First-principles data

Q: What does PBE+U give for tetragonal LiEu2Ge2 in P4/mbm?
A: The energy of formation is -0.5 eV/atom.